[r2SCAN+rVV10] a free-standing (-111) film of 6 cation layers cut from monoclinic (P21/c) HfO2, bare, doped with 1 Be for Hf and 1 O vacancy per 44 Å² cell, dopants in the outermost cation layer (remark: not checked against measurements): solution energy (taking up wurtzite BeO and giving off monoclinic HfO2) = 1.119 eV per Be, change in vacuum-level offset upon doping (face nearer the dopants minus far face) = 0.32 eV